formula	symmetry	theory	remark	stiffness matrix element C44 [GPa]	Poisson's ratio (Hill)	longitudinal sound speed in the polycrystalline material [km s⁻¹]	transverse elastic wave velocity in the polycrystal [km s⁻¹]	Θ<sub>D</sub> (elastic) [K]
rhombohedral LiClF<sub>6</sub>	R-3	DFT-PBEsol	doubtful: it relaxed to a cell whose proportions differ from the given one's by over 8%	4.53	0.253	2.496	1.436	196.2
AgCuSb	F-43m	BEEF-vdW	-	21.61	0.372	3.461	1.561	190.9